K2CdSiTe4 (I-42m) by PET-OMAD-S (machine-learned potential) -> bulk modulus K 19 GPa
MoVTe4 (P-3m1), Vac_Te[0] (site 4 of 4), 36-atom cell, from the pure elements by HSE06 (remark: doubtful: it includes the strain energy of another functional's geometry) -> defect formation enthalpy ΔH_f 1.76 eV
W3O8 (P2/c), Ta_W (site 1 of 2), 1 in 12 by HSE06 (remark: doubtful: the cell isn't fully relaxed) -> substitutional energy -3.50 eV
CaPdBN (P4/nmm), (100) surface, 9.3 Å film by LDA -> ionization potential (IP) 3.47 eV
MgSc2Ni (P4/mmm), Ag_Mg, 1 in 8 by PBEsol -> density of states N(E) averaged over approximately E_F ± 0.4 eV 0.819 states/eV per atom
InAl2Sb3 (C2), (100) surface, 20.0 Å film by HSE12 -> computed minimum direct energy gap 1.468 eV
Ga3Al4As6Sb (Imm2), neutral Ga vacancy (site 2 of 3), 28-atom cell by r2SCAN (remark: doubtful: the moment doesn't fit the electron count, so bands are partly filled on this k-mesh) -> net μ_spin per cell 0.777 μ_B, largest on-site spin moment 0.137 μ_B
Mn2Rh3Sb (P-3m1), (11-20) surface, 8.7 Å film by HSE06 -> work function φ 4.62 eV
tetragonal SrHfO3 (I4/mcm), Ta substituting for Hf, 12.5% Ta by PBEsol -> computed maximum bandgap in the neighbourhood of the Fermi energy 3.790 eV, computed gap between the highest occupied and lowest unoccupied levels 0.000 eV; vs lab value: undoped SrHfO3 (cubic perovskite, Pm-3m): band gap 6.1 eV
Ti4N (Pm-3m), V_N[0], 35-atom cell by PBEsol -> density of states N(E) averaged over approximately E_F ± 0.4 eV 1.032 states/eV per atom
TiNbMo (P3m1), (11-20) surface, 8.9 Å film by r2SCAN -> work function φ 4.47 eV
lithium strontium orthosilicate (I-42m), Si_Li[0], 32-atom cell by r2SCAN-L -> net μ_spin per cell 1 μ_B, largest on-site spin moment 0.258 μ_B
ZrRhAg2 (I4/mmm) by SevenNet-0 (machine-learned potential) -> lowest optical-branch frequency at the BZ center (negative for an imaginary mode) 80.81 cm^-1
TiRh3 (P63/mmc), (10-10) surface, 9.4 Å film by PBEsol -> density of states N(E) averaged over approximately E_F ± 0.2 eV 0.912 states/eV per atom
ScBiO3 (P21/c) by HSE06 -> formation energy -2.37 eV per atom
Ir8Pt (I4/mmm), (101) surface, 3.5 Å film by HSE06 -> computed E_gap 0.00 eV